In3GaSb4 (space group P-43m) / HSE06+D3(BJ) (remark: doubtful: it includes the strain energy of another functional's geometry) / ΔH_mix relative to InSb (F-43m) and GaSb (F-43m) 10.80 meV/atom